Simulation summary

According to HSE06 on r²SCAN+rVV10 geometries, wurtzite GaN with Zn on 4.17% of the cation sites and Ge on 4.17% of the cation sites (stress-free, one quasi-random Ga44Zn2Ge2N48 cell, lowest unconstrained path found for polarization reversal in 48 formula units) (remark: not checked against measurements) has a ferroelectric switching barrier of 111.9 meV per formula unit.
According to DFT (LDA), oxygen-doped wurtzite AlN (6.25% of the anion sites) with 2.08% compensating cation vacancies ((0001) film at 0% biaxial strain, Al47N45O3 cell, lowest unconstrained path found for polarization reversal in 48 formula units) (remark: not checked against measurements) has a ferroelectric switching barrier of 85.0 meV per formula unit.
At the r²SCAN+rVV10 level, Ba- and W-codoped o-HfO₂ (Pca2₁), Ba at 3.12% and W at 3.12% of the cation sublattice (no applied stress, one quasirandom Hf₃₀BaWO₆₄ supercell, lowest-energy route found for polarity inversion of 32 f.u., path unconstrained) (remark: not checked against measurements) shows a ferroelectric switching barrier of 45.3 meV per formula unit.
At the r²SCAN+rVV10 level, wurtzite-structure AlN containing 16.7 at.% gallium and 16.7 at.% gadolinium relative to total cations (no applied stress, one quasirandom Al₃₂Ga₈Gd₈N₄₈ supercell, lowest-energy route found for polarity inversion of 48 f.u., path unconstrained) (remark: not checked against measurements) shows a ferroelectric switching barrier of 69.4 meV per formula unit.
According to r²SCAN+rVV10, wurtzite-structure ZnO containing 8.33 at.% lithium and 8.33 at.% scandium relative to total cations (no applied stress, one quasirandom Zn₄₀Li₄Sc₄O₄₈ supercell, lowest-energy route found for polarity inversion of 48 f.u., path unconstrained) (remark: not checked against measurements) has a ferroelectric switching barrier of 44.9 meV per formula unit.
According to HSE06 on r²SCAN+rVV10 geometries, polar o-HfO₂ with 6.25% of the cations replaced by Sc and 1.56% of the O sites left vacant as compensation (uniform cation-plane-crossing switching path through Pbcm (oxygen crosses), (111) film, ε_biax = -2%, one quasirandom Hf₃₀Sc₂O₆₃ cell) (remark: not checked against measurements) has a ferroelectric switching barrier of 173.5 meV per formula unit.
According to HSE06 on r²SCAN+rVV10 geometries, polar orthorhombic (Pca21) ZrO2 with Ba on 3.12% of the cation sites and Mo on 3.12% of the cation sites (stress-free, one quasi-random Zr30BaMoO64 cell, uniform polarization reversal with the polar and spacer layers swapping roles) (remark: not checked against measurements) has a ferroelectric switching barrier of 22.2 meV per formula unit.
According to DFT (LDA), polar orthorhombic (Pca21) HfO2 with Mg on 6.25% of the cation sites and compensating vacancies on 3.12% of the O sites ((111) film at +2% biaxial strain, one quasi-random Hf30Mg2O62 cell, lowest unconstrained path found for polarization reversal in 32 formula units) (remark: not checked against measurements) has a ferroelectric switching barrier of 21.8 meV per formula unit.
According to HSE06 on r²SCAN+rVV10 geometries, Y- and P-codoped o-HfO₂ (Pca2₁), Y at 6.25% and P at 6.25% of the cation sublattice (no applied stress, one quasirandom Hf₂₈Y₂P₂O₆₄ supercell, single-domain homogeneous reversal by way of the T phase (P4_2/nmc)) (remark: not checked against measurements; the path passes a structure below both polar states; the tetragonal structure is distorted) has a ferroelectric switching barrier of 49.3 meV per formula unit.
At the DFT (r2SCAN) level, Si-doped wurtzite ZnO with Si on 4.17% of cation sites and charge-compensating vacancies on 4.17% of cation sites (no applied stress, one quasirandom Zn₄₄Si₂O₄₈ supercell, lowest-energy route found for polarity inversion of 48 f.u., path unconstrained) (remark: not checked against measurements) shows a ferroelectric switching barrier of 36.2 meV per formula unit.
At the r²SCAN+rVV10 level, polar orthorhombic (Pca21) Hf0.25Zr0.75O2 with La on 12.5% of the cation sites and compensating vacancies on 3.12% of the O sites (stress-free, one quasi-random Zr21Hf7La4O62 cell, lowest unconstrained path found for polarization reversal in 32 formula units) (remark: not checked against measurements; the polar phase is strongly distorted) shows a ferroelectric switching barrier of 59.1 meV per formula unit.
At the DFT (LDA) level, La-doped wurtzite ZnO with La on 4.17% of cation sites and charge-compensating vacancies on 2.08% of cation sites (zero stress, single Zn₄₅La₂O₄₈ SQS, homogeneous polarization switching via the nonpolar h-BN-like phase) (remark: not checked against measurements) shows a ferroelectric switching barrier of 129.4 meV per formula unit, a total energy change on polarization reversal with the dopant configuration frozen of 0.3 meV per formula unit and a P_s along c (ΔP/2) of 87.7 μC/cm2.
At the r²SCAN+rVV10 level, wurtzite-type ZnO with beryllium substituted on 25% of the cation sites (Zn₃₆Be₁₂O₄₈ SQS (one configuration), (0001) film strained biaxially by -3%, homogeneous +P to -P or reverse switching through the layered hexagonal structure) (remark: not checked against measurements; the band's highest image may be no saddle) shows a ferroelectric switching barrier of 309.0 meV per formula unit.
At the r²SCAN+rVV10 level, polar orthorhombic HfO₂ (Pca2₁) with N on 3.12% of anion sites, charge-compensated by vacancies on 1.56% of O sites ((001) film, 0% biaxial, Hf₃₂O₆₁N₂ cell, uniform switching via Pbcm (O across cation planes)) (remark: not checked against measurements) shows a ferroelectric switching barrier of 184.3 meV per formula unit, a total energy change on polarization reversal with the dopant configuration frozen of 22.0 meV per formula unit and a P_s along c (ΔP/2) of 67.6 μC/cm2.
According to DFT-PBEsol, wurtzite-structure AlN containing 8.33 at.% magnesium and 8.33 at.% titanium relative to total cations (Al₄₀Mg₄Ti₄N₄₈ SQS (one configuration), (0001) film strained biaxially by +1%, homogeneous +P to -P or reverse switching through the layered hexagonal structure) (remark: not checked against measurements) has a ferroelectric switching barrier of 215.1 meV per formula unit, a total energy change on polarization reversal with the dopant configuration frozen of 5.3 meV per formula unit and a P_s along c (ΔP/2) of 122.3 μC/cm2.
According to DFT-PBEsol, Al- and W-codoped o-Hf₀.₅Zr₀.₅O₂ (Pca2₁), Al at 12.5% and W at 6.25% of the cation sublattice (no applied stress, one quasirandom Hf₁₃Zr₁₃Al₄W₂O₆₄ supercell, single-domain homogeneous reversal, Pbcm-mediated, O crossing from one side of the cation planes to the other) (remark: not checked against measurements) has a ferroelectric switching barrier of 153.9 meV per formula unit, a total energy change on polarization reversal with the dopant configuration frozen of 1.5 meV per formula unit and a P_s along c (ΔP/2) of 81.0 μC/cm2.
At the DFT (r2SCAN) level, wurtzite-structure GaN containing 8.33 at.% zinc and 8.33 at.% zirconium relative to total cations (Ga₄₀Zn₄Zr₄N₄₈ SQS (one configuration), (0001) film strained biaxially by 0%, homogeneous +P to -P or reverse switching through the layered hexagonal structure) (remark: not checked against measurements) shows a ferroelectric switching barrier of 441.7 meV per formula unit, a total energy change on polarization reversal with the dopant configuration frozen of 0.5 meV per formula unit and a P_s along c (ΔP/2) of 126.3 μC/cm2.
At the r²SCAN+rVV10 level, Zn- and Mo-codoped o-ZrO₂ (Pca2₁), Zn at 6.25% and Mo at 6.25% of the cation sublattice (no applied stress, one quasirandom Zr₂₈Zn₂Mo₂O₆₄ supercell, lowest-energy route found for polarity inversion of 32 f.u., path unconstrained) (remark: not checked against measurements; the saddle is unconfirmed; its saddle is one of uniform reversal) shows a ferroelectric switching barrier of 10.6 meV per formula unit.
According to DFT (r2SCAN), polar orthorhombic (Pca21) HfO2 with Be on 3.12% of the cation sites and compensating vacancies on 1.56% of the O sites ((111) film at 0% biaxial strain, one quasi-random Hf31BeO63 cell, uniform polarization reversal through the tetragonal structure) (remark: not checked against measurements; the tetragonal structure is distorted) has a ferroelectric switching barrier of 56.9 meV per formula unit, a total energy change on polarization reversal with the dopant configuration frozen of 6.0 meV per formula unit and a P_s along c (ΔP/2) of 48.2 μC/cm2.
At the r²SCAN+rVV10 level, Y- and W-codoped o-HfO₂ (Pca2₁), Y at 6.25% and W at 3.12% of the cation sublattice (fully relaxed at zero stress, one Hf₂₉Y₂WO₆₄ special quasirandom structure, uniform switching path that exchanges the polar and spacer layers) (remark: not checked against measurements; another path to the same state is lower) shows a ferroelectric switching barrier of 82.1 meV per formula unit.
According to DFT-PBEsol, Si-doped wurtzite Al₀.₇₅Sc₀.₂₅N with Si on 6.25% of cation sites and charge-compensating vacancies on 2.08% of cation sites ((0001) film, +3% biaxial strain, one Al₃₂Sc₁₂Si₃N₄₈ SQS, lowest-barrier unconstrained switching path found, 48 f.u.) (remark: not checked against measurements) has a ferroelectric switching barrier of 43.6 meV per formula unit.
According to HSE06 on r²SCAN+rVV10 geometries, polar orthorhombic (Pca21) ZrO2 with Ge on 3.12% of the cation sites and Ce on 3.12% of the cation sites (stress-free, one quasi-random Zr30GeCeO64 cell, uniform polarization reversal with oxygen crossing the cation planes, through Pbcm) (remark: not checked against measurements) has a ferroelectric switching barrier of 169.9 meV per formula unit.
At the DFT-PBEsol level, polar o-Hf₀.₇₅Zr₀.₂₅O₂ with 6.25% of the cations replaced by Gd and 1.56% of the O sites left vacant as compensation (no applied stress, one quasirandom Hf₂₃Zr₇Gd₂O₆₃ supercell, lowest-energy route found for polarity inversion of 32 f.u., path unconstrained) (remark: not checked against measurements) shows a ferroelectric switching barrier of 47.8 meV per formula unit.
At the DFT-PBEsol level, wurtzite-structure GaN containing 8.33 at.% lithium and 16.7 at.% silicon relative to total cations (no applied stress, one quasirandom Ga₃₆Si₈Li₄N₄₈ supercell, lowest-energy route found for polarity inversion of 48 f.u., path unconstrained) (remark: not checked against measurements) shows a ferroelectric switching barrier of 117.9 meV per formula unit.
According to DFT (LDA), oxygen-doped wurtzite Al₀.₇₅Sc₀.₂₅N (6.25% of the anion sites) with 2.08% compensating cation vacancies ((0001) film, -1% biaxial strain, one Al₃₅Sc₁₂N₄₅O₃ SQS, lowest-barrier unconstrained switching path found, 48 f.u.) (remark: not checked against measurements) has a ferroelectric switching barrier of 73.1 meV per formula unit.
At the DFT (LDA) level, wurtzite GaN with Zn on 12.5% of the cation sites and W on 4.17% of the cation sites (stress-free, one quasi-random Ga40Zn6W2N48 cell, lowest unconstrained path found for polarization reversal in 48 formula units) (remark: not checked against measurements) shows a ferroelectric switching barrier of 105.3 meV per formula unit.
According to HSE06 on r²SCAN+rVV10 geometries, polar o-Hf₀.₇₅Zr₀.₂₅O₂ with 3.12% of the cations replaced by Ca and 1.56% of the O sites left vacant as compensation (no applied stress, one quasirandom Hf₂₃Zr₈CaO₆₃ supercell, lowest-energy route found for polarity inversion of 32 f.u., path unconstrained) (remark: not checked against measurements) has a ferroelectric switching barrier of 48.7 meV per formula unit.
At the DFT (LDA) level, polar o-Hf₀.₅Zr₀.₅O₂ with 6.25% of the cations replaced by Tm and 1.56% of the O sites left vacant as compensation (no applied stress, one quasirandom Hf₁₅Zr₁₅Tm₂O₆₃ supercell, single-domain homogeneous reversal, Pbcm-mediated, O crossing from one side of the cation planes to the other) (remark: not checked against measurements) shows a ferroelectric switching barrier of 148.1 meV per formula unit, a total energy change on polarization reversal with the dopant configuration frozen of 2.9 meV per formula unit and a P_s along c (ΔP/2) of 66.3 μC/cm2.
At the DFT-PBEsol level, Pca2₁ ZrO₂ with 6.25% La on cation sites and 3.12% F on anion sites (fully relaxed at zero stress, one Zr₃₀La₂O₆₂F₂ special quasirandom structure, uniform switching path that exchanges the polar and spacer layers) (remark: not checked against measurements) shows a ferroelectric switching barrier of 45.8 meV per formula unit, a total energy change on polarization reversal with the dopant configuration frozen of 30.4 meV per formula unit and a P_s along c (ΔP/2) of 48.6 μC/cm2.
According to DFT (LDA), polar o-HfO₂ with 6.25% of the cations replaced by La and 1.56% of the O sites left vacant as compensation (uniform cation-plane-crossing switching path through Pbcm (oxygen crosses), (001) film, ε_biax = -1%, one quasirandom Hf₃₀La₂O₆₃ cell) (remark: not checked against measurements) has a ferroelectric switching barrier of 151.6 meV per formula unit, a total energy change on polarization reversal with the dopant configuration frozen of 4.6 meV per formula unit and a P_s along c (ΔP/2) of 66.2 μC/cm2.
At the DFT-PBEsol level, wurtzite-type ZnS with magnesium substituted on 25% of the cation sites (no applied stress, one quasirandom Zn₃₆Mg₁₂S₄₈ supercell, lowest-energy route found for polarity inversion of 48 f.u., path unconstrained) (remark: not checked against measurements) shows a ferroelectric switching barrier of 69.7 meV per formula unit.
At the DFT (LDA) level, wurtzite-structure AlN containing 8.33 at.% strontium and 8.33 at.% germanium relative to total cations (no applied stress, one quasirandom Al₄₀Sr₄Ge₄N₄₈ supercell, lowest-energy route found for polarity inversion of 48 f.u., path unconstrained) (remark: not checked against measurements) shows a ferroelectric switching barrier of 80.8 meV per formula unit.